| formula | symmetry | functional | result |
|---|---|---|---|
| Ba2HOAt | C2/m | r2SCAN+rVV10 shifted to the HSE06 gap | direct-transition absorption onset at α = 1 × 10⁴ cm⁻¹ 4.25 eV; calculated absorption edge offset above Eg 0.14 eV; direct-transition absorption onset at α = 10 × 10⁴ cm⁻¹ 4.37 eV; direct-transition absorption coefficient α(589 nm) 0.00 per μm; ideal PCE at 0.5 μm absorber thickness (direct transitions only) 0.0 % |
| zinc cobalt iron oxide Zn3Co2Fe12O24 | #44 | r2SCAN+U | formation energy -1.6 eV per atom |
| radium manganese nitride RaMnN2 | #64 | DFT-r2SCAN | net spin moment 0.0 Bohr magnetons per atom |
| Hf-Ti-Zn compound HfTi2Zn9 | #166 | DFT-r2SCAN | Bader partial charge averaged over Hf sites 1.41 e; Bader partial charge averaged over Ti sites 1.16 e; Bader partial charge averaged over Zn sites -0.41 e |